Computed values

Calculations on CaB6 (Pm-3m) with DFT (PBEsol) yield a shear modulus (Hill average) of 84.16 GPa, a Young's modulus (Hill average) of 213.4 GPa, an elastic constant C11 of 440.4 GPa, an elastic constant C12 of 9.61 GPa, an elastic constant C44 of 39.40 GPa and a Poisson's ratio (Hill average) of 0.268. Experimentally, it has a Young's modulus of 451 GPa (CaB6 type).